crystal	symmetry	case	theory	remark	result
TiCoNiZn	I-4m2	Mn substituting for Co, 1 in 8	PBEsol	-	mean density of states in a window of roughly ±0.4 eV centred on E_F 0.607 states/eV per atom
Sc3BC3 (110)	P4/mmm, #123	slab thickness = 9.3 Å	r2SCAN+rVV10	-	E_vac − E_F 3.78 eV
VCr2Pt8 (001)	Immm, #71	slab thickness = 5.8 Å	PBEsol+SOC	-	net magnetization 0.63 μB per atom
CoNi3Cu2 (100)	Pmn21, #31	slab thickness = 6.2 Å	HSE03	doubtful	E_vac − E_F 4.26 eV
ordered Ta0.75Nb0.25Co3	P-6m2, #187	neutral tantalum-on-cobalt antisite (next to 8 Co, 1 Nb and 3 Ta), supercell size: 48 atoms, reference: pure elements	r2SCAN+rVV10	doubtful: the cells may be in different spin or electronic states, so their differences needn't come from the stated change	formation enthalpy 1.18 eV
Cs2Ga2As2O	-	slab cut parallel to the (110) plane, ≈8-Å-thick layer with the outermost Cs substituted by Tl, indices in the ordered crystal's lattice basis	PBEsol	-	E_vac − E_CBM 3.28 eV
MgHf3N (110)	Cmcm, #63	slab thickness = 12.5 Å	r2SCAN	-	surface energy γ 2.21 J/m2
Sc8FeCu2 (110)	C2/m, #12	slab thickness = 4.5 Å	r2SCAN	-	surface energy γ 1.33 J/m2
Ba2MgSeO6 (110)	Fm-3m, #225	slab thickness = 11.2 Å	r2SCAN	-	surface energy γ 1.20 J/m2
HfTaNi6	P-6m2, #187	aluminum on the nickel site (site 1 of 2), substitution level 1/18	r2SCAN	-	a-axis length 5.154 angstrom; c lattice constant 4.305 angstrom; ⟨d⟩ from the doped site to its 12 NNs 2.623 angstrom; volumetric strain based on volume per atom 1.770 %
Na2FeBr4	Cmmm, #65	tellurium on the bromine site (4-fold site), substitution level 1/16	HSE06	-	net spin magnetic moment per cell 17 Bohr magnetons
Mg3PdAl3Ge2	P-62m	-	r2SCAN	-	mean density of states in a window of roughly ±0.2 eV centred on E_F 0.181 states/eV per atom
Ba2SrCa	P4mm	(110) surface, 6.8 Å film	PET-OMat-S (machine-learned potential)	-	surface energy γ 0.24 J/m2
Pd5ZnP	P4/mmm	neutral Pd interstitial, 28-atom cell, from the pure elements	OFR2	doubtful: it includes the strain energy of another functional's geometry	formation enthalpy 1.91 eV
CuIn2AsS2	I-4m2	Cl substituting for S, 1 in 10	PBEsol	-	substitution energy 0.40 eV
BaAu2 (100)	I41/amd, #141	slab thickness = 8.9 Å	r2SCAN	-	mean density of states in a window of roughly ±0.2 eV centred on E_F 0.428 states/eV per atom